H interstitial near the amorphous Al<sub>2</sub>O<sub>3</sub>/amorphous In<sub>3</sub>GaZn<sub>2</sub>O<sub>8</sub> interface, amorphous Al<sub>2</sub>O<sub>3</sub> layer, 3.2 Å away from interface 1, bonded to 1 oxygen when the charge is +1, and to 2 aluminum and 1 zinc when it is -1; HISS (remark: one site in one model; shallow levels aren't counted); stable charge state q for any E<sub>F</sub> in the a-In<sub>3</sub>GaZn<sub>2</sub>O<sub>8</sub> gap: 1 e
magnesium on the indium site with added hydrogen near the interface of a-HfO<sub>2</sub> on a-In<sub>3</sub>GaZn<sub>2</sub>O<sub>8</sub>, 3.2 Å deep in a-In<sub>3</sub>GaZn<sub>2</sub>O<sub>8</sub>, measured from interface 1; TASK (remark: one site in one model; shallow levels aren't counted); stable charge state q for any E<sub>F</sub> in the a-In<sub>3</sub>GaZn<sub>2</sub>O<sub>8</sub> gap: 0.00 e